Simulation summary

Task: estimate the DFT (r2SCAN) result for cubic LiMg3 in Fm-3m.
Answer: net magnetization 0.0 μB/atom

Task: estimate the DFT (r2SCAN) result for BaPtSn3 in I4mm.
Answer: net magnetization 0.0 μB/atom